First-principles data

Task: estimate the r2SCAN+rVV10 result for a single Mo adatom on Pt(111) with a quarter monolayer of S (remark: the adatom is metastable, as it's lower once it enters or rearranges the surface; the program warned about an electronic state; the added element's arrangement is assumed).
Answer: adatom–S bond length (shortest) at the most stable site 2.22 Å, height h at the preferred adsorption site, above the top atom of the clean surface 0.17 Å, Bader charge q in the most favorable site 1.34 e and adatom spin moment magnitude (Hirshfeld) at the preferred adsorption site 0.00 μ_B

Task: estimate the r2SCAN+rVV10 result for an adsorbed P monomer on ML 1T-ZrS2.
Answer: shortest distance to an S atom at the transition state of the lowest-barrier hop 2.07 Å, vertical distance above the clean surface's outermost atom at the saddle of the minimum-barrier hop 0.97 Å, net atomic charge from Bader analysis at the saddle of the easiest hop 0.13 e and absolute Hirshfeld spin moment of the adatom at the saddle point of the easiest hop 0.37 μ_B